Simulation summary

## hydroxylated (101) face of α-cristobalite (SiO2) bearing 4.9 Q³ silanols per nm², etch step (*O)3SnF + H2O(g) → (*O)2SnF(OH)···*OH (H2O adding across the Sn-O back bond; Sn in place of the reacting Si atom), lateral cell size: 1.63 nm²
transition-state theory on HSE06-D3(BJ)//r2SCAN+rVV10 results
remark: r2SCAN+rVV10 missed its lab check on barriers
common logarithm of the rate in s⁻¹ per empty site for crossing the barrier from the gas at 1 Torr and 250 °C: 3.7
common logarithm of the rate in s⁻¹ per empty site for crossing the barrier from the gas at 1 Torr and 600 °C: 3.0
log10 of the rate constant in s⁻¹ for reaction from the adsorbed state at 25 °C: 3.3
log10 of the rate constant in s⁻¹ for reaction from the adsorbed state at 250 °C: 7.5
log10 of the rate constant in s⁻¹ for reaction from the adsorbed state at 600 °C: 9.7

## Si(111), with one H on each top Si atom, etch step (*Si)3SiBr + HF(g) → (*Si)2SiBrF + *SiH (HF breaking the Si-Si back bond), 1.15 nm² cell
transition-state theory on RPBE//r2SCAN+rVV10 results
remark: r2SCAN+rVV10 missed its lab check on barriers; other bonds change too
common logarithm of the rate in s⁻¹ per empty site for crossing the barrier from the gas at 1 Torr and 25 °C: -32.5
common logarithm of the rate in s⁻¹ per empty site for crossing the barrier from the gas at 1 Torr and 250 °C: -17.4
common logarithm of the rate in s⁻¹ per empty site for crossing the barrier from the gas at 1 Torr and 600 °C: -9.2

## H-Ge(110) surface with each top Ge atom singly terminated, etch step (*Ge)(*GeH)2GeH + HF(g) → (*Ge)(*GeH)GeHF + *GeH2 (HF breaking the Ge-Ge chain bond), lateral cell size: 1.36 nm²
transition-state theory on HSE06-D3(BJ)//r2SCAN+rVV10 with a ωB97M-V cluster correction results
remark: r2SCAN+rVV10 missed its lab check on barriers
common logarithm of the rate in s⁻¹ per empty site for crossing the barrier from the gas at 1 Torr and 25 °C: -29.2
common logarithm of the rate in s⁻¹ per empty site for crossing the barrier from the gas at 1 Torr and 250 °C: -15.2
common logarithm of the rate in s⁻¹ per empty site for crossing the barrier from the gas at 1 Torr and 600 °C: -7.7
log10 of the rate constant in s⁻¹ for reaction from the adsorbed state at 25 °C: -22.0

## bare Si(001)-2×1 capped with three atomic layers of Ge, reaction PH3(g) → PH2* + H* (dissociative adsorption) at the two atoms of one dimer (bare Ge and bare Ge), 2.36 nm² simulation cell
transition-state theory on RPBE//r2SCAN+rVV10 results
remark: r2SCAN+rVV10 missed its lab check on barriers
lg(r/s⁻¹) per free surface site, gas → TS, 1 Torr, 400 °C: -2.2
lg(r/s⁻¹) per free surface site, gas → TS, 1 Torr, 600 °C: -1.2
lg(r/s⁻¹) per free surface site, gas → TS, 1 Torr, 800 °C: -0.4
lg(r/s⁻¹) per free surface site, gas → TS, 1 Torr, 1000 °C: 0.1
log10 of the rate constant in s⁻¹ from the adsorbed state at 400 °C: 5.8
log10 of the rate constant in s⁻¹ from the adsorbed state at 600 °C: 7.3

## β-Si3N4(0001) with 6.0 surface NH2 and 6.0 surface NH species per square nanometre, reaction N-HfCl2(NH2)* + NH3 → N-HfCl(NH2)2* + HCl (co-reactant's ligand exchange; following N-H* + HfCl4 → N-HfCl3* + HCl and then N-HfCl3* + NH3 → N-HfCl2(NH2)* + HCl; the grafted Hf is bonded to one N and three NH2 of the surface), 1.50 nm² simulation cell
transition-state theory on rev-vdW-DF2//r2SCAN+rVV10 results
remark: r2SCAN+rVV10 missed its lab check on barriers; the products lie above the transition state
lg(r/s⁻¹) per free surface site, gas → TS, 1 Torr, 100 °C: -3.9
lg(r/s⁻¹) per free surface site, gas → TS, 1 Torr, 200 °C: -2.6
lg(r/s⁻¹) per free surface site, gas → TS, 1 Torr, 300 °C: -1.7
lg(r/s⁻¹) per free surface site, gas → TS, 1 Torr, 400 °C: -1.1
common logarithm of the rate constant in s⁻¹ for going from an intermediate over the barrier at 100 °C: -1.0
common logarithm of the rate constant in s⁻¹ for going from an intermediate over the barrier at 200 °C: 1.9

## hydrogen-covered Si(001)-(2×1) surface, apart from the reaction site, with one phosphorus atom in the nearest equivalent top-layer site that has no bond to the reaction site, reaction Si2H6(g) → SiH3* + SiH3* (dissociative adsorption) at the two atoms of one dimer (bare Si and bare Si), P without H, 2.36 nm² supercell
transition-state theory on HSE06-D3(BJ)//r2SCAN+rVV10 results
remark: r2SCAN+rVV10 missed its lab check on barriers
lg(r/s⁻¹) per free surface site, gas → TS, 1 Torr, 400 °C: 2.4
lg(r/s⁻¹) per free surface site, gas → TS, 1 Torr, 600 °C: 2.4
lg(r/s⁻¹) per free surface site, gas → TS, 1 Torr, 800 °C: 2.4
lg(r/s⁻¹) per free surface site, gas → TS, 1 Torr, 1000 °C: 2.5
log10 of the rate constant in s⁻¹ from the adsorbed state at 400 °C: 8.7
log10 of the rate constant in s⁻¹ from the adsorbed state at 600 °C: 9.6

## otherwise H-covered 4H-SiC(000-1), reaction SiHCl3(g) → SiCl3* + H* (dissociative adsorption) at two neighbouring top atoms (bare C and bare C), 0.98 nm² simulation cell
transition-state theory on HSE06-D3(BJ)//r2SCAN+rVV10 results
remark: r2SCAN+rVV10 missed its lab check on barriers; a barrierless path may exist; a spin crossing wasn't calculated
lg(r/s⁻¹) per free surface site, gas → TS, 1 Torr, 1100 °C: 4.3
lg(r/s⁻¹) per free surface site, gas → TS, 1 Torr, 1350 °C: 4.1
lg(r/s⁻¹) per free surface site, gas → TS, 1 Torr, 1600 °C: 4.0